Calculated properties

Crystal	Space group	Case	Method	Remark	Result
splitting of chemisorbed SiF3 into adsorbed SiF2 and a fluorine adatom on Si-terminated WSi2(112) with the tetragonal structure	-	-	harmonic transition-state theory on optB88-vdW//rev-vdW-DF2	the same calculation in rev-vdW-DF2 missed its lab check on barriers; the saddle has no imaginary mode on a rigid slab	decadic logarithm of the forward rate coefficient in s⁻¹ at 200 °C 7.2; decadic logarithm of the forward rate coefficient in s⁻¹ at 300 °C 8.0; decadic logarithm of the forward rate coefficient in s⁻¹ at 400 °C 8.6; log10 k_b (s⁻¹ per site, unit coverages) at 300 °C 8.2
transition-state structure for vapor-phase formation of MoO(CH3)Cl3 and SiCl(OSiH3)3 from MoOCl4 and Si(CH3)(OSiH3)3	-	singlet path; second reactant: a molecular model of a methyl; surface modeled: a low-k organosilicate	ωB97X-D3(BJ)	-	d(Mo–Cl) of the breaking bond 2.64 angstrom; bond order (Mayer) of the Mo–Cl bond undergoing cleavage 0.53; d(Si–C) of the breaking bond 2.22 angstrom; bond order (Mayer) of the Si–C bond undergoing cleavage 0.43; r(Mo–C) for the bond being formed 2.22 angstrom; Mayer bond order between the bond-forming Mo and C atoms 0.81
monoclinic hafnia	P2_1/c	vacancy on the Hf sublattice (VHf), charge +1, spin 1/2, about C1 symmetry, nucleus: Hf with 7 O at 2.03 to 2.19 Å, 2.18 Å from the atom with the most spin	PBEsol on HSE06 geometries	a lower, rearranged state exists; the state is in doubt; the isotropic part lacks core polarization	isotropic hyperfine coupling constant of ¹⁷⁷Hf -17.3 MHz; ¹⁷⁷Hf dipolar HFC A_dip (A∥ = A_iso + 2A_dip) -0.49 MHz
HZO	P2_1	Cu in an interstitial position (Cu_i), ordered alloy	r²SCAN	the spin is unsure; a lower state may be missing	number of unpaired spins in charge state +3 0.0; number of unpaired spins in charge state +2 1; number of unpaired spins in charge state +1 0.0; number of unpaired spins in charge state -1 0.0; Cu local moment for q = +2 (PAW sphere) 0.54 μ_B
copper at the coincidence-lattice interface between Ru(0001) and the Si-terminated (111) face of cubic 3C-SiC	-	area per solute 0.76 nm², supercell with 4:3 surface cells, rotation angle 30°, in-plane strains in SiC of 1.4% and 1.4%	GGA-PBEsol	the same calculation in r2SCAN missed its lab check; an idealized interface, with no sites tried inside the SiC; includes a transfer of charge that parted faces wouldn't have	change in ideal work of separation per segregant atom, Rice-Wang thermodynamic model, segregant on the SiC fracture surface (negative if embrittling) -0.06 eV
gaseous Re(O)Me	-	name: methyloxorhenium	r2SCAN-D4//ωB97X-D3(BJ)	-	vertical IP 8.22 eV
underdense amorphous InGaZnO4 of density 5.24 g/cm³	-	O atom (bonded to 2 In and 1 Zn at 1.89 to 2.06 Å), non-defective cell, melt-quench realization 3	LAK on r2SCAN geometries	such values missed their lab check; a learned potential made the glass	nuclear quadrupole coupling constant C_Q of ¹⁷O 3.62 MHz
an isolated pair of neutral Cr and Cu atoms	-	lowest electronic state found, relative to the separate atoms	scalar-relativistic ωB97M-V	not checked against measurements	pair potential V(r) at r = 1.2 Å 29.78 eV; pair potential V(r) at r = 1.3 Å 18.78 eV; pair potential V(r) at r = 1.4 Å 11.90 eV; pair potential V(r) at r = 1.5 Å 7.361 eV; pair potential V(r) at r = 1.6 Å 4.307 eV; pair potential V(r) at r = 1.8 Å 0.853 eV